Computed values

Task: estimate the r2SCAN result for VNi14Ga (P4/mmm, no. 123).
Answer: vanadium 3d occupation number per atom 3.9, DOS-weighted average of E − E_F over occupied V 3d states -2.68 eV, nickel 3d occupation number per atom 8.8, DOS-weighted average of E − E_F over occupied Ni 3d states -2.28 eV, gallium 4s occupation number per atom 1.3 and DOS-weighted average of E − E_F over occupied Ga 4s states -8.07 eV

Task: estimate the r2SCAN result for Ag3BiO4 (P-43n, no. 218).
Answer: silver 4d occupation number per atom 9.5, DOS-weighted average of E − E_F over occupied Ag 4d states -3.85 eV, bismuth 6s occupation number per atom 1.8, DOS-weighted average of E − E_F over occupied Bi 6s states -9.68 eV, bismuth 6p occupation number per atom 1.4 and DOS-weighted average of E − E_F over occupied Bi 6p states -4.64 eV

Q: What does r2SCAN give for CsBaB3O6 (P321, no. 150)?
A: The oxygen 2p occupation number per atom is 5.0 and the normalized first moment of the occupied O 2p projected density of states about the VBM is -2.78 eV.

Task: estimate the r2SCAN+rVV10 result for Cd2TeSe (P-4m2, no. 115).
Answer: selenium 4p occupation number per atom 5.2 and normalized first moment of the occupied Se 4p projected density of states about the VBM -2.28 eV

Q: What does r2SCAN give for Ba6PtCuAu2 (R3, no. 146)?
A: The barium 5p occupation number per atom is 6.0, the DOS-weighted average of E − E_F over occupied Ba 5p states is -14.34 eV, the platinum 5d occupation number per atom is 9.5, the DOS-weighted average of E − E_F over occupied Pt 5d states is -2.95 eV, the copper 3d occupation number per atom is 9.9 and the DOS-weighted average of E − E_F over occupied Cu 3d states is -2.76 eV.

Task: estimate the r2SCAN result for La2RhPtGe4 (Amm2).
Answer: platinum 5d occupation number per atom 8.9, DOS-weighted average of E − E_F over occupied Pt 5d states -4.05 eV, germanium 4s occupation number per atom 1.4, DOS-weighted average of E − E_F over occupied Ge 4s states -8.85 eV, germanium 4p occupation number per atom 2.7 and DOS-weighted average of E − E_F over occupied Ge 4p states -3.14 eV

Q: What does r2SCAN give for cubic struvite analogue CsMgAsO4·6H2O?
A: The cesium 5p occupation number per atom is 6.0, the normalized first moment of the occupied Cs 5p projected density of states about the VBM is -6.28 eV, the hydrogen 1s occupation number per atom is 0.4, the normalized first moment of the occupied H 1s projected density of states about the VBM is -6.41 eV, the arsenic 4s occupation number per atom is 0.5 and the normalized first moment of the occupied As 4s projected density of states about the VBM is -7.75 eV.

Task: estimate the r2SCAN result for Ta5Nb4W (P4/mmm, no. 123).
Answer: tantalum 5d occupation number per atom 3.9, DOS-weighted average of E − E_F over occupied Ta 5d states -1.73 eV, niobium 4d occupation number per atom 4.3, DOS-weighted average of E − E_F over occupied Nb 4d states -1.70 eV, tungsten 5d occupation number per atom 5.0 and DOS-weighted average of E − E_F over occupied W 5d states -2.02 eV